{"compound": "Ni₃Ir₂", "space_group": "R3̄m", "system": "(101̄1)-oriented surface, d_slab = 6.8 Å", "method": "r²SCAN", "work function [eV]": 4.9}
{"compound": "In₂Rh₃Mg", "space_group": "Cmmm", "system": "(010)-oriented surface, d_slab = 20.1 Å", "method": "v2-sregTM", "work function [eV]": 4.5}
{"compound": "PdLaMg", "space_group": "P6̄2m", "system": "(101̄0)-oriented surface, d_slab = 19.8 Å", "method": "mBEEF", "work function [eV]": 2.8}
{"compound": "Pd₄WV", "space_group": "P4/mmm", "system": "(110)-oriented surface, d_slab = 7.7 Å", "method": "GGA-PBEsol", "work function [eV]": 4.7}